Computed values

crystal, space group, method, remark, result
K2AgH3, No. 64, r²SCAN, -, electron effective mass m* 1.00 mₑ
SrMg2Cu4, No. 140, r²SCAN, -, product of resistivity and electron mean free path along the least favourable axis 15.1 ×10⁻¹⁶ Ω m²
Sr2Cu3AuGe4, P-4m2, r²SCAN, -, electronic density of states N(EF) with SO coupling 0.38 per eV per atom
Zr4AlC2P, No. 187, r²SCAN, "metallic, and in good metals electrons carry most of the heat", Wiedemann–Franz estimate of the electron thermal conductivity in PBEsol at room temperature 21 W/(m·K); B/G ratio 1.44; longitudinal wave velocity 7.14 km/s; vt 4.29 km/s; Debye-averaged speed of sound 4.75 km/s; Debye temperature θD 554 K; minimum phonon thermal conductivity 1.3 W/(m·K)
La12Co7Al, No. 148, r²SCAN, -, density of electronic states at εF 0.81 per eV per atom
BaV2O6, No. 12, HSE, -, theoretical energy band gap 4.5 eV
CeMnIrO6, No. 163, r²SCAN+U, -, cell volume per atom 12 Å3/atom
LiCaOCl, No. 186, HSE, -, theoretical energy band gap 5.7 eV